DFT results

compound, space group, theory, mean distance from Zr to its 12 nearest neighbours [Å]
ordered HfZr0.5Ti1.5In, Fmmm, r2SCAN meta-GGA, 3.041
Sc7ZrSi, Fmm2, r2SCAN meta-GGA, 3.133